Si(100)-(2×1):F with F–Si–Si–F dimers, surface Si atom (bonded to F and 3 Si, and to N of the adsorbate; 1.2 Å below the adsorbate-free surface's top heavy atom) beside intact adsorbed pyridine, coverage 0.85 × 10¹⁴ cm⁻²; r²SCAN on r²SCAN+rVV10 geometries (remark: at best metastable, as a reacted form is lower); Bader charge of Si (ground state) 1.34 e; Bader charge of Si (with the core hole, counting its charge) 0.30 e
the reaction NHNH* → NHN* + H* on W(110); non-spin-polarized r²SCAN+rVV10//rev-vdW-DF2 (remark: the same calculation in rev-vdW-DF2 missed its lab check; these minima needn't be the lowest); forward barrier from the local minimum just before the transition state 1.196 eV; reverse barrier from the local minimum just after the transition state 1.710 eV
beta-Si₃N₄, oxygen–boron defect pair (O_{N}–B_{Si}), ground-state configuration in each charge state; DFT-r2SCAN (remark: the pair may not be bound; not checked against measurements); relaxation volume (charge -2, Fermi level at the valence band top) -4.5 Å³; relaxation volume (charge -2, Fermi level at the conduction band bottom) -9.1 Å³; slope of the formation energy with tensile biaxial strain in the (001) plane (charge -2, Fermi level at the valence band top) 290 meV/%; slope of the formation energy with tensile strain under uniaxial stress along [100] (charge -2, Fermi level at the valence band top, minimum over orientations) 63 meV/%; slope of the formation energy with tensile strain under uniaxial stress along [100] (charge -2, Fermi level at the valence band top, maximum over orientations) 115 meV/%
CH₃CH/Cu(111); rev-vdW-DF2; net Bader charge on the adsorbate -0.39 e; work function change on adsorption (one adsorbate per 0.9 nm²) -0.43 eV; highest harmonic wavenumber of the adsorbate 2988 cm-1